Simulation summary

Compound	Space group	Case	Theory	Remark	Result
a single Mg adatom on Os(0001)	-	-	RPBE	the same calculation in r2SCAN+rVV10 missed its lab check on barriers	surface migration energy by the hopping mechanism, easiest direction 0.088 eV
As2Se3 glass	-	one NO molecule, min.-energy site, 1 cell, d(center–nearest atom) = 2.76 Å in pristine glass, min. contact d(N···Se) = 2.90 Å	PBE0-D3(BJ) on r²SCAN+rVV10 geometries	not checked against measurements; a learned potential made the glass; the search can miss sites where the gas takes an electron or reacts	E_sol (vs. free gas, < 0 if bound) -0.23 eV
a-GaZnO (Ga:Zn = 1:1)	-	O atom (bonded to 1 Ga and 3 Zn; 3.12 Å from the defect) at an O vacancy with one H 2.2 Å away (charge -1; as H on metal; the missing O was bonded to 1 Ga and 3 Zn; the metals nearest to the vacant site are Zn at 1.5 Å, Zn at 1.9 Å, Zn at 2.1 Å, Ga at 2.3 Å and Ga at 3.4 Å)	LAK on r²SCAN geometries	such values missed their lab check; a learned potential made the glass; the structure isn't a minimum in HSE06; metals trap two of the electrons; the sign means little, as η is near 1	¹⁷O QCC (C_Q) -1.99 MHz
a free-standing (001) film of 6 cation layers cut from monoclinic (P21/c) HfO2	-	2×1 cell, bare, doped with 1 Ce for Hf per 53 Å² cell, dopants in the middle layers	r²SCAN on r²SCAN+rVV10 geometries	not checked against measurements	solution energy per cerium atom from fluorite CeO2, releasing monoclinic HfO2 0.874 eV per Ce; magnitude of the doping-induced change in the vacuum-level step 0.01 eV
Si(111), with one F on each top Si atom	-	C atom (in C2H6AlCl; bonded to 3 H and Al; one of 2 alike) of reacted AlMe2Cl (turned into C2H6AlClF (with F from the slab, on Si)), coverage 0.87 per nm²	PBEsol ΔSCF on r²SCAN+rVV10 geometries	not checked against measurements; an idealized termination; other products may be lower	C 1s binding energy shift relative to C bonded to 3 H and Al in gas-phase AlMe2Cl -0.84 eV
Ti–O bond cleavage by F⁻ in the titanium silicate cluster model Ti(OSiH3)2(OH)-OSiH3 in aqueous solution	-	3 added explicit waters, c(etchant) = 1 mol/L, via initial addition of the new group to the metal	ωB97M-V/SMD//B3LYP-D4	this method missed its lab check; the metal has fewer neighbors than in many solids, so may react far more easily than its film; the metal may hold too few waters; ωB97M-V's barriers on metals are below measured ones; forms with a further bridge, which can be much lower, were left out	ΔG‡ component at 25 °C from the electronic energy in vacuum 64.4 kJ/mol; continuum solvation contribution to the Gibbs energy of activation at 25 °C -23.3 kJ/mol; zero-point energy contribution to the Gibbs free energy of activation at 25 °C -3.5 kJ/mol; thermal enthalpy correction to ΔG‡ (excluding ZPE) at 25 °C -4.3 kJ/mol; −TΔS‡ at 25 °C 8.0 kJ/mol
reaction Ir(acac)3* → Ir(acac)2* + acac* on Ir(111) precovered with 3.7 CO per nm²	-	1.61 nm² cell, acac: acetylacetonate	optB88-vdW//rev-vdW-DF2	the same calculation in rev-vdW-DF2 missed its lab check on clean surfaces' barriers; the clean surface was searched harder than the layer; DFT didn't follow the whole path; the clean surface's value is doubtful	transition-state energy relative to that on the clean surface, both referenced to the gas phase 0.56 eV
2H-MoS2 (P63/mmc) with Tc on 4.17% of the Mo sites (7.7×10²⁰ cm⁻³)	-	bulk layered crystal, periodic array of neutral dopants, at the undoped r2SCAN+rVV10 lattice, site symmetry mm2, no spin-orbit coupling	TASK on r²SCAN+rVV10 geometries	not checked against measurements; another form is close in energy, and other methods may prefer it	VBM shift upon doping, with host-core alignment -0.029 eV; valence-band-edge spectral weight after doping 97 %; Tc contribution to the valence band maximum 3.8 %; exchange splitting of the valence band maximum (minority minus majority spin) 0.043 eV; CBM energy of the doped crystal relative to the pristine CBM, after alignment at the host cores 0.008 eV; conduction-band-edge spectral weight after doping 74 %
Ga2O3 in the amorphous phase	-	O atom (bonded to 3 Ga; 1.70 Å from the defect) at interstitial H (charge +1; as a hydroxyl; nearest metals Ga at 2.4 Å, Ga at 2.4 Å, Ga at 2.5 Å, Ga at 2.5 Å and Ga at 2.6 Å)	r2SCAN meta-GGA	such values missed their lab check; a learned potential made the glass	¹⁷O QCC (C_Q) 4.68 MHz; quadrupolar asymmetry 0.26
gaseous Ni(dmap)2	-	name: bis(1-dimethylamino-2-propoxo)nickel	binary-encounter-Bethe (BEB) theory on G0W0 levels//ωB97X-D3(BJ)	not checked against measurements	total electron ionization (EI) cross-section maximum 42.6 Å²; electron kinetic energy at the ionisation cross-section peak (E_peak) 80 eV
Na2Si2O5 glass	-	one H2O molecule, at rest in the lowest-energy site of one cell, centered 1.88 Å from the nearest atom of the pristine glass, shortest contact H–O 1.55 Å	r²SCAN+rVV10	a learned potential made the glass; bonds of the glass change; for the intact gas, which may also react with the glass	highest harmonic frequency of the guest (host atoms fixed) 3070 cm-1; harmonic wavenumber ν̃ of the 2nd highest guest mode in a rigid glass matrix 2850 cm-1; rigid-host harmonic frequency ω of guest mode 3 (in descending order of frequency) 1710 cm-1; 4th highest harmonic eigenfrequency of the guest with the glass immobilised 1070 cm-1; 5th highest harmonic eigenfrequency of the guest with the glass immobilised 960 cm-1; 6th highest harmonic eigenfrequency of the guest with the glass immobilised 800 cm-1
InAlP2:Sn (P-4m2, [Sn] = 3.4×10²⁰ cm⁻³, 3.12% of Al sites)	-	ordered alloy phase, periodic dopants in the neutral charge state, undoped r2SCAN lattice vectors, spin-orbit effects omitted	TASK on r²SCAN geometries	not checked against measurements; the band edge that is followed isn't the host's outermost in this method	calculated undoped host band gap 2.574 eV
MgO	-	As_O, net charge -1 e	PBEsol (partly with r²SCAN force constants) + T-matrix	not checked against measurements; the defect's scattering is probably a little low; a charged defect's resonance can depend on the cell's size	f_res,min from the phonon scattering phase shifts, sharp or broad resonance 4.5 THz
an In dangling bond (backed by two P and one O) with added H near the interface of Al2O3 on In-terminated InP(001)	-	0.3 Å into the InP from interface 2, the lower cation-terminated (001) face of InP against Al2O3	HSE06 hybrid DFT	one site in one model; shallow levels aren't counted; a lower structure may be missing; a form with H as a separate proton is probably lower	sole stable charge state within the InP band gap 0.00 e
otherwise clean GaAs(111)A-2×2	-	reaction H2(g) + Cl* → H* + HCl(g) (exchange with a surface group; the molecule's H atom bonds to the surface group's Cl atom, and the rest of the molecule stays on the surface) at a surface Ga atom, a neighbouring As bears H, 1.66 nm² cell	transition-state theory on HSE06-D3(BJ)//r²SCAN+rVV10	not checked against measurements; the products lie above the transition state	log10 of the reaction rate per free site in s⁻¹ from the gas at 1 Torr and 400 °C -1.3; log10 of the reaction rate per free site in s⁻¹ from the gas at 1 Torr and 550 °C 0.0; log10 of the reaction rate per free site in s⁻¹ from the gas at 1 Torr and 700 °C 0.9
hydroxylated rutile SnO2(110), with 4.7 terminal OH and 4.7 bridging OH per nm²	-	ordered monolayer of the aminosilane C16H37NSi (O-H* + R-SiMe2(NMe2) → O-SiMe2R* + HNMe2, R = dodecyl)	optB88-vdW on rev-vdW-DF2 geometries	not checked against measurements; sensitive to the slab's thickness; a small difference, which magnifies errors	ΔE_rxn per additional molecule for a coverage change from 2.33 to 3.11 nm⁻² (exothermic if negative) -0.5 eV
hydroxylated HfO2 (monoclinic) (001), 7.6 bridging OH/nm^2	-	reaction O-H* + Ta(NtBu)(NEt2)3 → O-Ta(NtBu)(NEt2)2* + HNEt2 (first ligand exchange), surface cell area 1.06 nm²	RPBE//r²SCAN+rVV10	r2SCAN+rVV10 missed its lab check on barriers; a lower path may exist; crowded by its periodic images	E_a from the adsorbed state 1.31 eV; energy of the transition state above the separated reactants 2.40 eV; activation energy of the reverse reaction starting from the adsorbed products 0.86 eV
tetragonal Al2Cu	#140	randomly distributed Zn_Al substitutional defects, concentration 37% on the aluminum sublattice, 24.8 per 100 sites overall	DFT (PBEsol)	-	RMS atomic displacement from lattice sites 0.06 Å; greatest principal strain in any simulation cell with respect to the perfect crystal of equal volume, uncertain by ≤2 points 2.7 %
interstitial indium near the interface between amorphous Al2O3 and the underlying amorphous InGa3Zn2O8	-	1.0 Å into the amorphous Al2O3 from interface 1, bonded to 4 O at charge +3	r2SCAN meta-GGA	one site in one model; shallow levels aren't counted; includes a wider rearrangement of the stack; the defect moves or rebonds away from this site	stable defect charge from VBM to CBM of amorphous InGa3Zn2O8 3 e
interstitial Ca impurity in hydrogenated silicon carbonitride dielectric (amorphous SiCN:H, [H] = 21 at.%)	-	E_F at midgap	PBEsol on r²SCAN geometries	not checked against measurements; the glass is a bond-switching model; no lower charge was tried; the guest binds to a flaw of the glass in some cells; this method may prefer other sites	minimum-energy charge state q 0.00 e
Ru(0001)-(1×1)-H with H in all fcc hollows	-	Hf atom (in a molecule with no bond to the surface; bonded to 3 N and 5 C) of intact adsorbed HfCp(NMe2)3, at a coverage of 0.99/nm²	r²SCAN ΔSCF on r²SCAN+rVV10 geometries	its lab check passed, but had no case like this; its calibration, in a metal, may not carry over; at best metastable, as a reacted form is lower; a charge-transfer final state, so the main line may lie higher; less sure for a transition metal in a compound	Hf 4f7/2 BE (vs. E_F, one-point calibration to experiment) 15.16 eV
substitutional nitrogen (N_O) near the interface in an amorphous HfO2-on-InGa3Zn2O8 stack, both layers amorphous	-	1.5 Å into the amorphous InGa3Zn2O8 from interface 1, at a site bonded to 2 Ga + 1 Hf, Fermi level at the VBM of amorphous InGa3Zn2O8, against N2 molecules and O2 molecules	r2SCAN meta-GGA	one site in one model; includes a wider rearrangement of the stack; not converged with the cell's size; an unsure charge correction; not checked against measurements	formation energy of the defect with charge q = +2 1.07 eV
amorphous mixed oxide of indium, gallium and zinc in the atomic proportions 3:2:1	-	Ga atom (with a share of the trapped electrons; neighbours O at 1.86, 1.87 and 1.89 Å; nearest metal In at 2.53 Å; 1.68 Å from the defect) at an O vacancy holding one H (charge -1; as H on metal; the missing O was bonded to 2 In and 1 Ga; nearest metals Ga at 1.7 Å, In at 1.8 Å, In at 2.2 Å, Ga at 3.1 Å and Ga at 3.4 Å)	LAK on r²SCAN geometries	such values missed their lab check; a learned potential made the glass; it may ionize in a larger cell; metals trap two of the electrons, and in HSE06 such forms are almost never as stable as charge +1	⁷¹Ga QCC (C_Q) -12.8 MHz; quadrupolar asymmetry 0.22
combined attack of H3PO4(aq) and H3O⁺(aq) that cleaves the Si–N bond in silicon nitride modeled as the cluster Si(NH2)F2-NHSiH3	-	associative mechanism, 3 additional explicit waters, preformed etchant complex at 1 mol/L	LC-ωPBE-D3(BJ)/SMD//B3LYP-D4	this method missed its lab check; the vibrations don't confirm a saddle	Gibbs free energy of the first transition state (Si-O bond formation) relative to the separated reactants at 25 °C 26.7 kJ/mol
baddeleyite (ZrO2)	-	Be_Zr, charge -2, C1 symmetry, local vibrational mode: the highest of 2	RPBE at r²SCAN's lattice	its lab check passed, but had no case like this	harmonic vibrational wavenumber 991 cm-1
rock-salt PbSe	-	I_Se	DD-RSH-CAM	a further charge may be stable; this method missed its lab check	most positive stable charge state 1 e; lowest charge state that is stable 0.00 e
C	Fd-3m	N on C's site next to O on C's site, charge 0, spin 1/2, about Cs symmetry, nucleus: C with 4 C at 1.47 to 1.55 Å, 1.47 Å from the atom with the most spin, mean of 2 alike	DD-PBE0 on HSE06 geometries	-	A_iso(¹³C) -27.4 MHz; b(¹³C) (where A∥ = a + 2b) 1.16 MHz; spin-up minus spin-down electron count in the atom's Voronoi cell -0.002 electrons
second transition state for cleavage of the Si-N bond in the silicon nitride cluster model Si(NH2)F2-NHSiH3 by aqueous H2F3⁻	-	3 further explicit waters, etchant at 1 mol/L, associative path; at this point: 3 H transfers	B3LYP-D4/C-PCM	-	interatomic distance r(Si-N) for the bond to the departing group 1.746 Å; imag. freq. (abs. value) 410 cm-1
Si4O5N2/Si(001) stack	-	Si atom (bonded to 2 N at 1.84 to 1.85 Å and 2 Si at 2.35 to 2.54 Å; 1.5 Å from the defect's centre; 1.4 Å into the amorphous Si4O5N2 from the interface) at an N vacancy (charge +1; 1.6 Å into the amorphous Si4O5N2 from the interface) in a stack	HSE06 hybrid DFT	one small model of the interface	Si IAO charge (ground state) 0.75 e
ordered Hf0.5Zr0.5O2	#7	V_O-Al_Zr complex, polar orthorhombic phase, Hf and Zr in alternate (001) planes, charge 0, spin 1/2, on the O site with 2 Hf and 2 Zr at a mean 2.19 Å, about C1 symmetry, nucleus: Zr with 6 O at 2.04 to 2.24 Å, with the most spin	DD-PBE0 on HSE06 geometries	hardly checked against measurements for such a metal; much of the isotropic part may be the PAW potential's error; the isotropic part is numerically unsure by about 3 MHz; the orbital term is left out, and may be large; the isotropic part lacks core polarization	isotropic hyperfine parameter a for zirconium-91 -80.6 MHz
gas-phase dissociative electron attachment e⁻ + AlF3(PMe3) → AlF3⁻ + PMe3	-	-	CCSD(T)//ωB97X-D3(BJ)	not checked against measurements	thermochemical onset at 0 K 0.55 eV
wurtzite ZnS with Cd on 4.17% of the cation sites	-	stress-free, one quasi-random Zn46Cd2S48 cell, lowest unconstrained path found for polarization reversal in 48 formula units	HSE06 on r²SCAN+rVV10 geometries	not checked against measurements	ferroelectric switching barrier 71.2 meV per formula unit